1. ReNbS4, two-dimensional structure, +1.6% equibiaxial in-plane strain: HSE06@PBE calculated smallest direct gap 1.854 eV
2. PtCo6Mn (P4/mmm, no. 123): PET-OMat-S (machine-learned potential) (remark: without LO-TO splitting) ω_max(Γ) 245 cm^-1
3. V2Co3Si4 (P-3m1, no. 164): r²SCAN density of states N(E) averaged over approximately E_F ± 0.2 eV 0.289 states/eV per atom
4. MnAgCsO3 (Cmcm, no. 63): r²SCAN maximum local spin moment 2.830 μ_B
5. Nb2TaK3O9 (Amm2, no. 38), (100) in-plane biaxial strain of +4.5%, no out-of-plane cell relaxation: r²SCAN m_e* 0.70 m_e
6. PdCo3B2 (Fmm2, no. 42), ε_[001] = +1.5%, uniaxial: GGA-PBEsol calculated bandgap 0.00 eV
7. AlGa2ScO6 (Cm, no. 8), (100) biaxial strain, ε = +0.75%: MACE-MPA-0 (machine-learned potential) volume per atom 10.8 Å3/atom
8. GaSc2N3 (P-3m1, no. 164): vdW-DF-C09 volume per atom 10.7 Å3/atom
9. B12PbSn (P4/mmm, no. 123), at 3 GPa: GGA-PBE (remark: doubtful) m_e* 0.27 m_e
10. Co2Li9Ca (P6/mmm, no. 191): GGA-PBEsol E_form 0.27 eV atom⁻¹
11. MoWSe2Te2 (P3m1, no. 156), (0001) biaxial strain, ε = +2.25%: rVV10 a-axis lattice constant 3.551 Å, c-axis length 27.11 Å, density 7.772 g/cm³, mean distance to the closest neighbouring atom 2.674 Å, shortest Mo nearest-neighbour distance 2.617 Å, largest Mo–ligand distance in the first coordination shell 2.756 Å
12. CuLa (Pnma, no. 62): PET-OMat-S (machine-learned potential) (remark: doubtful: it relaxed to a cell whose proportions differ from the given one's by over 8%) E_form -0.18 eV atom⁻¹
13. Ni4FeYSe8 (F-43m, no. 216), at 6 GPa: GGA-PBEsol density of states N(E) averaged over approximately E_F ± 0.4 eV 0.703 states/eV per atom, degree of spin polarisation around E_F -15.88 %, maximum local spin moment 2.575 μ_B
14. NiCoFe2B4 (Pm, no. 6): GGA-PBEsol magnetization M 0.14 Bohr magnetons per atom
15. cubic TiCaO3 (Pm-3m, no. 221): PET-MAD-S 1.6 (machine-learned potential) longitudinal wave velocity of the polycrystalline aggregate 9.264 km/s, polycrystalline transverse sound velocity 5.357 km/s, elastic-constant Debye temperature T_D 786.2 K; vs experiment: TiCaO3 (Pnma): Debye temperature 750 K (calorimetric, from low-temperature heat capacity); TiCaO3 (orthorhombic, Pnma): longitudinal speed of sound 8.84 km/s (polycrystal); TiCaO3 (perovskite, Pnma): transverse speed of sound 5.07 km/s (isotropic aggregate)
16. TaFeAl10 (P312): PET-OMat-S (machine-learned potential) E_form -0.13 eV atom⁻¹